Simulation summary

| compound | symmetry | case | method | remark | result |
|---|---|---|---|---|---|
| Ni2Sn5 | I4/mmm | - | DFT-r2SCAN | - | magnetization M 0.00 μB per atom |
| ErMg$_8$ | P3m1 | - | DFT-r2SCAN | - | D$_{calc}$ 2.81 g/cc; energy relative to competing phases 43 meV/atom; DOS at E$_F$ 0.53 per eV per atom |
| Al$_2$Be$_2$MgN$_4$ | P$\bar{3}$m1 | - | DFT-r2SCAN | - | cell volume per atom 8.8 Å3/atom |
| Cu$_2$LiSe$_2$ | P$\bar{4}$2$_1$m | (001) surface, sites: 1 | RPA, on RPBE's structures | - | RPA adsorption energy of H -0.03 eV; CO adsorption energy (RPA) -0.50 eV; atomic hydrogen adsorption energy minus CO adsorption energy within the random-phase approximation (RPA) 0.47 eV |
| MgZn2Be3S6 | Pna21 | (010) surface | DFT-r2SCAN | - | surface energy per unit area 0.53 J m⁻² |
| BiGa$_6$LiO$_{12}$ | R$\bar{3}$ | - | DFT-HSE06 | - | calculated lowest direct bandgap 2.89 eV; calculated band gap including spin-orbit coupling 2.80 eV |
| Gd$_3$O(CO$_3$)$_3$(OH) | P31c | - | DFT-HSE06 | the magnetic order is undecided | largest site-resolved magnetic moment 6.82 μ_B; magnetization 0.00 T; E(lowest non-FM order) − E(FM) 0.0 meV per magnetic atom |
| AlInO$_3$ | P6$_3$/mmc | (10$\bar{1}$0) surface | DFT-r2SCAN | - | IP 5.75 eV |